DFT results

MACE-MPA-0 (machine-learned potential) gives tetragonal CrPt6Al [P4/mmm] (remark: without LO-TO splitting) a highest optical phonon frequency at Γ of 240 cm^-1. PET-OMAD-S (machine-learned potential) gives Ga2In4P5As [P3m1] (remark: without LO-TO splitting) a highest optical phonon frequency at Γ of 353 cm^-1. PET-OMat-S (machine-learned potential) predicts that IrCoNi2Al4 [I4mm] (remark: without LO-TO splitting) has a highest optical phonon frequency at Γ of 369 cm^-1. PET-OMAD-S (machine-learned potential) gives Nb3WTi2C6 [P-3m1] (remark: without LO-TO splitting) a highest optical phonon frequency at Γ of 689 cm^-1. r2SCAN gives cubic La6YSe8 [Fm-3m] (remark: without LO-TO splitting) a highest optical phonon frequency at Γ of 182 cm^-1. BLYP+D3(BJ) gives Cd3SSeTe [Imm2] (remark: without LO-TO splitting) a highest optical phonon frequency at Γ of 263 cm^-1. LDA predicts that cubic CrFe4Rh [F-43m] (remark: doubtful; without LO-TO splitting) has a highest optical phonon frequency at Γ of 390 cm^-1. PET-OMat-S (machine-learned potential) predicts that Li4Pd2GaAl [P-6m2] (remark: without LO-TO splitting) has a highest optical phonon frequency at Γ of 388 cm^-1. SevenNet-0 (machine-learned potential) predicts that cubic Mo12IrRh3 [Fm-3] (remark: without LO-TO splitting) has a highest optical phonon frequency at Γ of 222 cm^-1. PET-OMAD-S (machine-learned potential) predicts that α-Mg2V2O7 [P21/c] (-3% uniaxial strain along [010]) (remark: without LO-TO splitting) has a highest optical phonon frequency at Γ of 993 cm^-1. PET-OMat-S (machine-learned potential) predicts that orthorhombic PbCa3S4 [Cmmm] (remark: without LO-TO splitting) has a highest optical phonon frequency at Γ of 256 cm^-1. PET-OMAD-S (machine-learned potential) gives trigonal Ga6N3PAs2 [P3m1] (remark: without LO-TO splitting) a highest optical phonon frequency at Γ of 618 cm^-1. GFN1-xTB (tight binding) predicts that rhombohedral Pb5STe4 [R-3m] (remark: without LO-TO splitting) has a highest optical phonon frequency at Γ of 256 cm^-1. HISS gives tetragonal In2BiTe [P4/mmm] (remark: without LO-TO splitting) a highest optical phonon frequency at Γ of 120 cm^-1. SevenNet-l3i5 (machine-learned potential) predicts that KVSe2O8 [C2/m] (remark: without LO-TO splitting) has a highest optical phonon frequency at Γ of 906 cm^-1. PET-OMAD-S (machine-learned potential) predicts that tetragonal YAg2Ga2 [I4/mmm] (remark: without LO-TO splitting) has a highest optical phonon frequency at Γ of 262 cm^-1.